triclinic C$_{8}$H$_{8}$Ag$_{2}$CoN$_{6}$O$_{11}$ in P$\bar{1}$ by r2SCAN+rVV10 => EFG V$_{zz}$ (Co) 11.9 ×10²¹ V/m², Co quadrupolar asymmetry parameter η$_{Q}$ 0.84, Co NQCC (absolute value) 121 MHz, highest pure quadrupole resonance frequency of cobalt 24.0 MHz
La2YSnN in P4/mmm by r2SCAN+rVV10 => EFG V$_{zz}$ (La) -24.9 ×10²¹ V/m², La quadrupolar asymmetry parameter η$_{Q}$ 0.01, La NQCC (absolute value) 124 MHz, highest pure quadrupole resonance frequency of lanthanum 26.6 MHz, EFG V$_{zz}$ (Y) -20.5 ×10²¹ V/m², Y quadrupolar asymmetry parameter η$_{Q}$ 0.00
monoclinic Ta$_{2}$Cr$_{3}$B$_{4}$ in P2$_{1}$/c by r²SCAN => EFG V$_{zz}$ (Ta) 10.7 ×10²¹ V/m², Ta quadrupolar asymmetry parameter η$_{Q}$ 0.32, Ta NQCC (absolute value) 823 MHz, highest pure quadrupole resonance frequency of tantalum 175 MHz
alpha-Ca(BH$_{4}$)$_{2}$ in Fddd by r²SCAN => EFG V$_{zz}$ (Ca) -0.78 ×10²¹ V/m², Ca quadrupolar asymmetry parameter η$_{Q}$ 0.54, Ca NQCC (absolute value) 0.773 MHz, highest pure quadrupole resonance frequency of calcium 0.161 MHz, EFG V$_{zz}$ (B) -0.24 ×10²¹ V/m², B quadrupolar asymmetry parameter η$_{Q}$ 0.82